Calculated properties

formula  system  functional  remark  NQCC C_Q for ¹⁷O [MHz]  asymmetry parameter of the nuclear quadrupole interaction
amorphous InGaZnO₄ cooled from the melt at 270 K/ps  O atom (of a hydroxyl; neighbours Ga at 1.88 Å (which has 4 O), In at 2.24 Å (6 O), Zn at 2.25 Å (5 O); H at 1.001 Å; 1.0 Å from the defect) at interstitial H (charge +1; as a hydroxyl; nearest metals Ga at 2.3 Å, Ga at 2.7 Å, Zn at 2.7 Å, In at 2.8 Å and Zn at 3.0 Å)  r²SCAN  such values missed their lab check; a learned potential made the glass; the sign means little, as η is near 1  4.70  0.95